r²SCAN gives Y2In3N5 (space group R3m) a ΔHf of -0.76 eV atom⁻¹.
r2SCAN+U gives NiV₂O₅ (space group No. 15) a ΔHf of -2.13 eV atom⁻¹.